compound, system, functional, remark, Bader charge of the reacting Si atom at the transition state [e], Bader charge of the reacting O atom at the transition state [e], Bader charge of the reacting Mo atom at the transition state [e], Bader charge of the reacting Cl atom at the transition state [e]
amorphous SiO2 with 4.1 OH per nm², "reaction [C5H7O2]* + MoO2Cl2 → Cl* + [C5H7O2]MoO2Cl* at a full inhibitor layer of acetylacetone (enol) (bound by Hacac → C5H7O2* + H*; 0.7 per nm²), 1.45 nm² cell", r2SCAN+rVV10, one patch of a glass that a learned potential made; the slab has a lower form, 3.30, -1.21, 2.56, -0.75